Simulation summary

* perovskite PbTiO3 with 2 Zr for Ti in 8 formula units, one quasi-random cell, stress-free, space group P4mm, pseudocubic axes a ≤ b ≤ c: PBEsol on r²SCAN+rVV10 geometries (remark: not checked against measurements; functionals give different forms of the perovskite cell) ⟨Z*aa⟩ of Ti 5.74 e, bb component of the Born effective charge tensor averaged over Ti sites 5.74 e, Born effective charge along c averaged over all Ti ions 5.04 e, ⟨Z*aa⟩ of O -3.19 e, bb component of the Born effective charge tensor averaged over O sites -3.19 e, Born effective charge along c averaged over all O ions -2.83 e
* TiO2 in the rutile structure with Zn on 1 of the Ti sites and F on 2 of the O sites in 16 formula units, lowest-energy configuration found, zero stress, space group C2/m, axes of the ideal rutile cell with a ≤ b: PBEsol on r²SCAN+rVV10 geometries (remark: not checked against measurements) ⟨Z*aa⟩ of Ti 5.96 e, bb component of the Born effective charge tensor averaged over Ti sites 5.96 e, Born effective charge along c averaged over all Ti ions 7.39 e, ⟨Z*aa⟩ of Zn 2.67 e, bb component of the Born effective charge tensor averaged over Zn sites 2.67 e, Born effective charge along c averaged over all Zn ions 2.74 e
* (K,Nb)-substituted perovskite CaTiO3 with 2 K_Ca and 2 Nb_Ti in a 8-f.u. cell, one SQS realization, cell and ions fully relaxed at 0 GPa, Cc, axes apc ≤ bpc ≤ cpc: PBEsol on r²SCAN+rVV10 geometries (remark: not checked against measurements) ⟨Z*aa⟩ of Ti 6.85 e, bb component of the Born effective charge tensor averaged over Ti sites 6.85 e, Born effective charge along c averaged over all Ti ions 5.83 e, ⟨Z*aa⟩ of Nb 7.81 e, bb component of the Born effective charge tensor averaged over Nb sites 7.81 e, Born effective charge along c averaged over all Nb ions 7.20 e